Computed values

Interstitial H in 2H-MoS2 (P63/mmc) (2H polytype, at the measured lattice, charge -1, Cs symmetry, local vibrational mode: the 2nd highest of 3, a bend or wag of H across its bond to S) was studied in RPBE, where its harmonic frequency equals 725 1/cm.
Within rev-vdW-DF2, the band of the bend of OH bonded to two Hf (the lower in wavenumber of 2 such; one mode per cell) at the reacting site after the step OH* + aniline → NHPh* + H2O on hydroxylated monoclinic HfO2(-111), with 2.3 terminal OH and 2.3 bridging OH per nm² (1.3 nm² cell) (remark: such values missed their lab check in r2SCAN+rVV10; the product may have lower forms) is found to have a harmonic vibrational frequency of 683 1/cm.
Within rev-vdW-DF2, the band of the O-H stretch of weakly hydrogen-bonded OH bonded to two Al (3 modes per cell) at the reacting site before the step O-H* + O-HfCl3* → (O)2HfCl2* + HCl (earlier: HfCl4 binds at O-H and loses Cl as HCl) on hydroxylated α-Al₂O₃(0001) with a bridging OH density of 15.3 nm⁻² (1.4 nm² surface cell) (remark: such values missed their lab check in r2SCAN+rVV10) is found to have a harmonic freq. (intensity-weighted avg.) of 3572 1/cm.
Within r2SCAN+rVV10, a loss peak (mostly the scissor of NH2 bonded to Si) in the infrared difference spectrum (after less before, reacting groups only, field normal to the surface, 20 cm-1 line width) of the step N-H* + SiMe3Cl → N-SiMe3* + HCl on β-Si3N4(0001) with 6.0 NH2 and 6.0 NH per nm² (1.5 nm² cell) (remark: such values missed their lab check in r2SCAN+rVV10; the product may have lower forms) is found to have a harmonic vibrational frequency of 1529 1/cm.